When Ba3Ir2Si4 (C2/m, monoclinic) is calculated with DFT (r2SCAN), the absorptive part of the interband relative permittivity at 0.5 eV is 58, the absorptive part of the interband relative permittivity at 0.75 eV is 32, the absorptive part of the interband relative permittivity at 1 eV is 22, the absorptive part of the interband relative permittivity at 1.25 eV is 14, the absorptive part of the interband relative permittivity at 1.5 eV is 12 and the absorptive part of the interband relative permittivity at 2 eV is 7.6.
We ran DFT (r2SCAN) on MgMn2AuN (P4/mmm, tetragonal) and found that its absorptive part of the interband relative permittivity at 3 eV is 10 and its absorptive part of the interband relative permittivity at 5 eV is 6.2.
When CrMn2Fe (P4/mmm, tetragonal) is calculated with DFT (r2SCAN), the absorptive part of the interband relative permittivity at 0.5 eV is 32, the absorptive part of the interband relative permittivity at 0.75 eV is 38, the absorptive part of the interband relative permittivity at 1 eV is 26, the absorptive part of the interband relative permittivity at 1.25 eV is 18, the absorptive part of the interband relative permittivity at 1.5 eV is 20 and the absorptive part of the interband relative permittivity at 2 eV is 22.
When TiNbC2 (R-3m, rhombohedral) is calculated with DFT (r2SCAN), the absorptive part of the interband relative permittivity at 3 eV is 17 and the absorptive part of the interband relative permittivity at 5 eV is 11.
We ran DFT (r2SCAN) on TiNi2Al3 (P4/mmm) and found that its absorptive part of the interband relative permittivity at 0.5 eV is 55, its absorptive part of the interband relative permittivity at 0.75 eV is 38, its absorptive part of the interband relative permittivity at 1 eV is 34, its absorptive part of the interband relative permittivity at 1.25 eV is 26, its absorptive part of the interband relative permittivity at 1.5 eV is 20 and its absorptive part of the interband relative permittivity at 2 eV is 19.
When YZn3Si (I4mm, tetragonal) is calculated with DFT (r2SCAN), the absorptive part of the interband relative permittivity at 0.5 eV is 43, the absorptive part of the interband relative permittivity at 0.75 eV is 38, the absorptive part of the interband relative permittivity at 1 eV is 28, the absorptive part of the interband relative permittivity at 1.25 eV is 18, the absorptive part of the interband relative permittivity at 1.5 eV is 19 and the absorptive part of the interband relative permittivity at 2 eV is 26.
When Y3Ru (Cmcm, orthorhombic) is calculated with DFT (r2SCAN), the absorptive part of the interband relative permittivity at 3 eV is 15 and the absorptive part of the interband relative permittivity at 5 eV is 4.9.
When SrMn3Ge2 (P63/mmc, hexagonal) is calculated with DFT (r2SCAN), the absorptive part of the interband relative permittivity at 0.5 eV is 27, the absorptive part of the interband relative permittivity at 0.75 eV is 16, the absorptive part of the interband relative permittivity at 1 eV is 15, the absorptive part of the interband relative permittivity at 1.25 eV is 16, the absorptive part of the interband relative permittivity at 1.5 eV is 14 and the absorptive part of the interband relative permittivity at 2 eV is 11.
We ran DFT (r2SCAN) on CaLaCu2 (Fm-3m, cubic) and found that its absorptive part of the interband relative permittivity at 3 eV is 8.3 and its absorptive part of the interband relative permittivity at 5 eV is 9.8.
When CaMg6Si2 (P4/mmm, tetragonal) is calculated with DFT (r2SCAN), the absorptive part of the interband relative permittivity at 0.5 eV is 47, the absorptive part of the interband relative permittivity at 0.75 eV is 31, the absorptive part of the interband relative permittivity at 1 eV is 30, the absorptive part of the interband relative permittivity at 1.25 eV is 30, the absorptive part of the interband relative permittivity at 1.5 eV is 26 and the absorptive part of the interband relative permittivity at 2 eV is 30.
When In4Bi (Cmce, orthorhombic) is calculated with r2SCAN+rVV10, the absorptive part of the interband relative permittivity at 0.5 eV is 97, the absorptive part of the interband relative permittivity at 0.75 eV is 75, the absorptive part of the interband relative permittivity at 1 eV is 89, the absorptive part of the interband relative permittivity at 1.25 eV is 66, the absorptive part of the interband relative permittivity at 1.5 eV is 43 and the absorptive part of the interband relative permittivity at 2 eV is 21.
We ran DFT (r2SCAN) on Sr2NiIr3Sb4 (P-4m2, tetragonal) and found that its absorptive part of the interband relative permittivity at 3 eV is 6.4 and its absorptive part of the interband relative permittivity at 5 eV is 7.6.
We ran DFT (r2SCAN) on La4ScMg (P4/mmm, tetragonal) and found that its absorptive part of the interband relative permittivity at 0.5 eV is 72, its absorptive part of the interband relative permittivity at 0.75 eV is 52, its absorptive part of the interband relative permittivity at 1 eV is 47, its absorptive part of the interband relative permittivity at 1.25 eV is 46, its absorptive part of the interband relative permittivity at 1.5 eV is 33 and its absorptive part of the interband relative permittivity at 2 eV is 21.
When La3Au2Ge2 (C2/m) is calculated with DFT (r2SCAN), the absorptive part of the interband relative permittivity at 0.5 eV is 45, the absorptive part of the interband relative permittivity at 0.75 eV is 32, the absorptive part of the interband relative permittivity at 1 eV is 21, the absorptive part of the interband relative permittivity at 1.25 eV is 19, the absorptive part of the interband relative permittivity at 1.5 eV is 17 and the absorptive part of the interband relative permittivity at 2 eV is 17.
When Pt7InB2 (C222, orthorhombic) is calculated with DFT (r2SCAN), the absorptive part of the interband relative permittivity at 3 eV is 14 and the absorptive part of the interband relative permittivity at 5 eV is 8.0.
When SrPd2Cu3 (P6/mmm, hexagonal) is calculated with DFT (r2SCAN), the absorptive part of the interband relative permittivity at 3 eV is 10 and the absorptive part of the interband relative permittivity at 5 eV is 4.7.
We ran DFT (r2SCAN) on SrAgGe (P-6m2, hexagonal) and found that its absorptive part of the interband relative permittivity at 3 eV is 6.3 and its absorptive part of the interband relative permittivity at 5 eV is 5.0.
We ran DFT (r2SCAN) on HfTiMnIn (P4mm, tetragonal) and found that its absorptive part of the interband relative permittivity at 3 eV is 16 and its absorptive part of the interband relative permittivity at 5 eV is 10.
When LaNi4P2 (P42/mnm, tetragonal) is calculated with DFT (r2SCAN), the absorptive part of the interband relative permittivity at 3 eV is 11 and the absorptive part of the interband relative permittivity at 5 eV is 8.1.
We ran DFT (r2SCAN) on Zn6Ga8Sn (R-3) and found that its absorptive part of the interband relative permittivity at 3 eV is 8.7 and its absorptive part of the interband relative permittivity at 5 eV is 1.9.
When Zr2ZnIn5 (Pbam) is calculated with DFT (r2SCAN), the absorptive part of the interband relative permittivity at 3 eV is 14 and the absorptive part of the interband relative permittivity at 5 eV is 13.
We ran DFT (r2SCAN) on Ca3PdSn5 (P-62m) and found that its absorptive part of the interband relative permittivity at 3 eV is 10 and its absorptive part of the interband relative permittivity at 5 eV is 5.9.
We ran DFT (r2SCAN) on CaNi12P6 (R-3m, rhombohedral) and found that its absorptive part of the interband relative permittivity at 3 eV is 12 and its absorptive part of the interband relative permittivity at 5 eV is 6.3.
We ran DFT (r2SCAN) on SrCuS2 (P4/nmm, tetragonal) and found that its absorptive part of the interband relative permittivity at 3 eV is 0.96 and its absorptive part of the interband relative permittivity at 5 eV is 7.6.
When Pt3Ge (I4/mcm, tetragonal) is calculated with DFT (r2SCAN), the absorptive part of the interband relative permittivity at 3 eV is 19 and the absorptive part of the interband relative permittivity at 5 eV is 8.0.
When YRhIr2B2 (Cmmm, orthorhombic) is calculated with DFT (r2SCAN), the absorptive part of the interband relative permittivity at 3 eV is 15 and the absorptive part of the interband relative permittivity at 5 eV is 9.2.
When Zr2Cu7 (C2/m, monoclinic) is calculated with DFT (r2SCAN), the absorptive part of the interband relative permittivity at 0.5 eV is 80, the absorptive part of the interband relative permittivity at 0.75 eV is 52, the absorptive part of the interband relative permittivity at 1 eV is 45, the absorptive part of the interband relative permittivity at 1.25 eV is 45, the absorptive part of the interband relative permittivity at 1.5 eV is 30 and the absorptive part of the interband relative permittivity at 2 eV is 17.
We ran DFT (r2SCAN) on LaNi3Zn9 (C2/m, monoclinic) and found that its absorptive part of the interband relative permittivity at 0.5 eV is 132, its absorptive part of the interband relative permittivity at 0.75 eV is 65, its absorptive part of the interband relative permittivity at 1 eV is 36, its absorptive part of the interband relative permittivity at 1.25 eV is 25, its absorptive part of the interband relative permittivity at 1.5 eV is 21 and its absorptive part of the interband relative permittivity at 2 eV is 19.
When Hf2NiPdCu2In2 (P-4m2, tetragonal) is calculated with DFT (r2SCAN), the absorptive part of the interband relative permittivity at 3 eV is 11 and the absorptive part of the interband relative permittivity at 5 eV is 12.
When EuCr2As2 (I4/mmm) is calculated with DFT (r2SCAN), the absorptive part of the interband relative permittivity at 0.5 eV is 41, the absorptive part of the interband relative permittivity at 0.75 eV is 26, the absorptive part of the interband relative permittivity at 1 eV is 18, the absorptive part of the interband relative permittivity at 1.25 eV is 12, the absorptive part of the interband relative permittivity at 1.5 eV is 11 and the absorptive part of the interband relative permittivity at 2 eV is 9.2.
We ran DFT (r2SCAN) on Pd8CuAl2 (C2/m, monoclinic) and found that its absorptive part of the interband relative permittivity at 3 eV is 10 and its absorptive part of the interband relative permittivity at 5 eV is 5.0.
We ran DFT (r2SCAN) on Rh3Pt3Zn2 (Pmmm, orthorhombic) and found that its absorptive part of the interband relative permittivity at 3 eV is 11 and its absorptive part of the interband relative permittivity at 5 eV is 5.5.